First-principles data

transition-state theory on r²SCAN+rVV10 (no better than guessing on published processes) run on bare W(110) against amorphous Si3N4 having 4.3 NH2 and 4.3 NH sites per nm², initial uptake of tetrakis(dimethylamido)hafnium after the inhibitor (diethylamino)trimethylsilane (100 Pa; a layer with a one-molecule gap in each cell wherever it stays), precursor at 10 Pa (remark: this method missed its lab check on sticking probabilities; first steps on ideal surfaces, not a film's selectivity; one patch of a glass that a learned potential made; the slab has a lower form; this approach missed its lab check on selectivity; uptake on W(110) may be too high) finished: log10 of the W(110)/Si3N4 uptake rate ratio at 150 °C = 0.8, log10 of the W(110)/Si3N4 uptake rate ratio at 250 °C = 2.3, log10 of the W(110)/Si3N4 uptake rate ratio at 350 °C = 3.5